According to optB86b-vdW, neutral V_S (site 6 of 7) in ordered NbMoS3.5Se0.5 in Pm (24-site supercell) has a density of states within about 0.4 eV of the Fermi energy of 0.499 states/eV per atom.

According to DFT (r2SCAN), Pb substituting for Sn in Sr3Ru4Sn4 in I-43m (12.5% Pb) has a density of states within about 0.4 eV of the Fermi energy of 0.655 states/eV per atom.

At the hybrid DFT (HSE06) level, Mo_Al (6-fold site) in delta-Al3Ni2 in P-3m1 (substituted fraction x = 1/18) shows a density of states within about 0.4 eV of the Fermi energy of 0.259 states/eV per atom.

At the optB88-vdW level, TiAl3 in I4/mmm shows a density of states within about 0.4 eV of the Fermi energy of 0.393 states/eV per atom.

According to vdW-DF-cx, a neutral La interstitial in LaAuSi in P63/mmc (24-atom cell) has a density of states within about 0.4 eV of the Fermi energy of 0.511 states/eV per atom.

At the DFT (r2SCAN) level, Sr4Zn3Ga in Pmm2 shows a density of states within about 0.4 eV of the Fermi energy of 0.762 states/eV per atom.

At the mBEEF level, NbCoSi in P-62m shows a density of states within about 0.4 eV of the Fermi energy of 0.775 states/eV per atom.

At the MS-B86bl level, a neutral H interstitial in Y6As5Bi in C2/m (36-atom cell) shows a density of states within about 0.4 eV of the Fermi energy of 0.140 states/eV per atom.

At the DFT (PBEsol) level, Ta3Nb2N5 in P-6m2 shows a density of states within about 0.4 eV of the Fermi energy of 0.123 states/eV per atom, an isotropic shear modulus μ (Hill approximation) of 245.6 GPa, a Hill-averaged Young's modulus of 598.0 GPa, a C11 of 645.8 GPa, a C12 of 218.3 GPa and a C13 of 154.9 GPa.

According to BLYP, MgSc3S in Pm-3m has a density of states within about 0.4 eV of the Fermi energy of 0.965 states/eV per atom.

At the hybrid DFT (HSE06) level, Mo_Nb (site 2 of 2) in NbIr in Pmma (substituted fraction x = 1/12) (remark: doubtful: the cell isn't fully relaxed) shows a density of states within about 0.4 eV of the Fermi energy of 0.368 states/eV per atom.

At the OFR2 level, neutral V_Ga in Ni2GaGeO6 in R3 (40-site supercell) shows a density of states within about 0.4 eV of the Fermi energy of 0.170 states/eV per atom, a spin polarization ratio near the Fermi energy of 63.09 %, a M_tot per cell of 9 μB and a maximum local spin moment of 1.350 μB.

According to DFT (PBEsol), neutral V_Ti (site 1 of 3) in Ti3CrAl2C2 in P3m1 (32-site supercell) has a density of states within about 0.4 eV of the Fermi energy of 0.549 states/eV per atom, a spin polarization ratio near the Fermi energy of -0.87 % and a maximum local spin moment of 0.468 μB.

At the optB88-vdW level, ordered WGe0.2Si1.8 in I4mm shows a density of states within about 0.4 eV of the Fermi energy of 0.146 states/eV per atom.

At the DFT (LDA) level, TiCr2 in Fd-3m shows a density of states within about 0.4 eV of the Fermi energy of 0.683 states/eV per atom.

At the hybrid DFT (HSE06) level, neutral H_i in Zr4GeP2 in P21/m (28-site supercell) shows a density of states within about 0.4 eV of the Fermi energy of 0.350 states/eV per atom.